Crystal & Space group & System & Functional & Remark & Result \\
\hline
LiSnBr$_{3}$ & - & neutral missing Sn atom ($\mathrm{V_{Sn}}$) in a sheet, supercell of 20 atoms & DFT-r2SCAN & - & vertical distance between the top and bottom atoms 8.097 Å; mean outward relaxation of the nearest neighbours around the defect -0.086 Å; largest atomic shift in the host crystal 0.995 Å \\
W$_{3}$Mo$_{2}$S$_{6}$Se$_{4}$ & No. 8 & - & PET-OMat-S+D3(BJ) (machine-learned potential) & - & E$_{form}$ -0.83 eV per atom \\
Ni$_{2}$AlSi$_{2}$Ge & No. 4 & - & DFT-r2SCAN & - & mean atomic volume 13.4 A^3/atom \\
RbMnO$_{2}$ & No. 2 & neutral missing Rb atom ($\mathrm{V_{Rb}}$) (7-fold site), supercell of 24 atoms & PBEsol+U & not the ground state & theoretical energy of the lowest unoccupied state relative to the highest occupied state 0.825 eV \\
CN & No. 58 & Ga dopant on a N site ($\mathrm{Ga_{N}}$), 1 in every 24 substituted & DFT-HSE06 & - & theoretical widest gap in the density of states around E$_{F}$ 4.255 eV; theoretical energy of the lowest unoccupied state relative to the highest occupied state 4.255 eV \\
Cu3Zn & Pm-3m & (111) surface, 8.4 Å film & DFT-HSE06 & - & theoretical energy gap 0.00 eV \\
(100) ScFeSi surface & No. 139 & 3.8 Å slab & DFT-HSE06 & - & theoretical energy gap 0.00 eV \\
LaAgGa$_{2}$ & No. 63 & - & PET-OMat-S (machine-learned potential) & - & bulk modulus B 64 GPa \\
Mg$_{4}$Pt$_{2}$Ag & No. 166 & Ni dopant on an Ag site ($\mathrm{Ni_{Ag}}$), 1 in every 4 substituted & TM & doubtful: it includes the strain energy of another functional's geometry & energy of substitution 0.44 eV \\
Cu2OCl2 & Fddd & - & DFT (LDA) & - & DOS near E$_{F}$ (about ±0.4 eV) 0.698 states/eV per atom \\
CaRuPtSi$_{2}$ & No. 119 & neutral antisite Ca on the Pt sublattice ($\mathrm{Ca_{Pt}}$), 25-atom supercell, referenced to the pure elements & mBEEF & doubtful: it includes the strain energy of another functional's geometry & formation energy E$_{f}$ 5.28 eV \\
BaRh2Sn & P63/mmc & (10-10) surface, 7.9 Å film & r²SCAN+SOC & doubtful & DOS near E$_{F}$ (about ±0.2 eV) 0.810 states/eV per atom \\
(100) Sc$_{8}$Hf$_{2}$Zr surface & No. 2 & 15.8 Å slab & DFT-PBEsol & - & DOS near E$_{F}$ (about ±0.2 eV) 1.679 states/eV per atom \\
Sn$_{2}$Pt$_{2}$S$_{5}$Se$_{3}$ & No. 156 & - & r²SCAN+D3(BJ) & - & lattice parameter a 3.664 Å; unit-cell parameter c 22.38 Å \\
AuCu$_{2}$Zn & No. 119 & - & WC & doubtful: it includes the strain energy of another functional's geometry & E$_{form}$ -0.12 eV per atom \\
Mg$_{2}$CuGaSe$_{4}$ & No. 121 & - & HISS & - & theoretical widest gap in the density of states around E$_{F}$ 2.718 eV; theoretical energy of the lowest unoccupied state relative to the highest occupied state 2.718 eV \\
YTaN2O & Ima2 & - & DFT-PBEsol & - & CBM effective mass 0.44 mₑ \\
YScRuAg & P4mm & (110) surface, 11.7 Å film & DFT-HSE06 & - & electron work function 3.59 eV \\
Y$_{3}$Tl & No. 166 & In dopant on a Tl site ($\mathrm{In_{Tl}}$), biaxial ε$_{∥}$ = +0.75% on (111), doping level 1/9 & MACE-MPA-0 (machine-learned potential) & - & energy of substitution -0.35 eV \\
KH$_{3}$Cu$_{2}$Se$_{2}$O$_{10}$ & No. 12 & neutral missing Cu atom ($\mathrm{V_{Cu}}$), 36-atom supercell, referenced to the pure elements & SevenNet-l3i5 (machine-learned potential) & - & formation energy E$_{f}$ 2.26 eV \\
W4Mo3 & C2/m & (001) surface, 5.2 Å film & DFT-HSE06 & doubtful: it includes the strain energy of another functional's geometry & surface energy per unit area 4.25 J/m^2 \\
molybdenum triboride & No. 166 & S dopant on a B site ($\mathrm{S_{B}}$), 1 in every 24 substituted & DFT-HSE06 & - & DOS near E$_{F}$ (about ±0.4 eV) 0.173 states/eV per atom \\
MgNi$_{2}$Pd$_{2}$Ag$_{4}$ & No. 71 & - & EAM (force field) & - & mean atomic volume 15.9 A^3/atom \\
orthorhombic SnCuYS3 & Ama2 & cobalt incorporated on the copper sublattice, 1/6 substitution & GAM & - & M$_{tot}$ per cell 2 Bohr magnetons; highest spin magnetic moment among all atomic sites 1.830 Bohr magnetons \\